Computed values

| compound | case | theory | remark | result |
|---|---|---|---|---|
| substitutional carbon (C_O) near the interface in an amorphous SiO2-on-InGaZnO4 stack, both layers amorphous | at a depth of 1.2 Å in amorphous SiO2 from interface 1 | r²SCAN | one site in one model; one charge is only metastable; includes a wider rearrangement of the stack; an unsure charge correction; the same calculation in HSE06 missed its lab check | transition level above valence band of amorphous InGaZnO4 (+4/+2) 1.56 eV |
| interstitial Cl near the a-Al2O3/a-InGaZnO4 interface | 0.9 Å from interface 1 in the amorphous InGaZnO4 layer, with 1 Ga and 1 Zn nearest neighbors at charge +1 versus 1 Ga and 1 Zn at charge -1 | TASK | one site in one model; a metastable level in HSE06; the glass itself may hold the carrier; includes a wider rearrangement of the stack; involves a charge at which the stack's own anions bond to each other; the defect moves or rebonds away from this site; the same calculation in HSE06 missed its lab check | transition level above valence band of amorphous InGaZnO4 (+1/0) 0.43 eV |
| substitutional zinc (Zn_Hf) near the interface in an amorphous HfO2-on-InGaZnO4 stack, both layers amorphous | layer: amorphous HfO2, distance from interface 2: 2.6 Å, bonded atoms: 6 O | HSE06 | one site in one model; the glass itself may hold the carrier; includes a wider rearrangement of the stack; involves a charge at which the stack's own anions bond to each other; not converged with the cell's size; this method missed its lab check | transition level above valence band of amorphous InGaZnO4 (+2/+1) 0.52 eV; transition level below conduction band of amorphous InGaZnO4 (+2/+1) 2.10 eV; transition level above valence band of amorphous HfO2 (+2/+1) 0.06 eV; transition level below conduction band of amorphous HfO2 (+2/+1) 5.49 eV |